First-principles data

tetragonal Ge2YZn4 [P4_2/mnm, No. 136]
functional: r²SCAN
net moment: 0.00 μB per atom

tetragonal NbNi2O5 [I4mm, No. 107]
functional: r2SCAN+U
net moment: 0.00 μB per atom

Sc3Al5O12 [Ia-3d]
functional: r²SCAN
net moment: 0.00 μB per atom

hexagonal Mn3MoSiTa [P6_3mc, No. 186], double counting: fixed, bands: r2scan, kelvin: 600
functional: r2SCAN+DMFT at 600 K with a fixed double counting
magnetic ions' share of the states at the poorer edge of the gap by DMFT, taken as 0 if there is no gap or a wide band sets it: 0.00 %

orthorhombic GaInSe [Cmcm, No. 63]
functional: r2SCAN+rVV10
density: 5.85 g/cm³
energy above competing phases: 138 meV/atom
cohesive energy: 3.11 eV/atom
states at Fermi level: 0.23 per eV per atom

NiAu2ZrO4 [Pm]
functional: r2SCAN+U
volume: 13.0 Å³ per atom

trigonal BiCoGaO6 [P321, No. 150]
functional: r2SCAN+U+rVV10
volume: 10.5 Å³ per atom

trigonal AlB [P-3m1, No. 164]
functional: r²SCAN
energy of formation: -0.01 eV per atom

tetragonal FeGa2Ir3Mn6 [I-4m2, No. 119]
functional: r²SCAN
volume: 13.7 Å³ per atom

tetragonal AgCoGe [I4/mmm, No. 139]
functional: r²SCAN
density: 8.62 g/cm³
energy above competing phases: 304 meV/atom
cohesive energy: 3.59 eV/atom
states at Fermi level: 0.43 per eV per atom

orthorhombic CoSiV [Pnma, No. 62]
functional: r²SCAN
shear modulus: 122 GPa
Young's modulus: 302 GPa

orthorhombic CoMn2NaS4 [Pmn2_1, No. 31]
functional: r²SCAN
largest atomic moment: 4.04 μB
magnetisation: 0.41 T
lead of parallel spins over the best other order: -181 meV per magnetic atom

monoclinic AuBaSe2TeY [C2/m, No. 12]
functional: r2SCAN+rVV10
volume: 28.9 Å³ per atom

FrMoO3F [P4bm]
functional: r2SCAN+rVV10
net moment: 0.00 μB per atom

tetragonal Fe3O6Sr2Te [I-42m, No. 121]
functional: HSE06
calculated band gap: 2.39 eV

tetragonal Be6C4Si [P-4m2, No. 115]
functional: diffusion Monte Carlo on cohesion (with LDA's fixed nodes)
cohesive energy by diffusion Monte Carlo: 5.27 eV per atom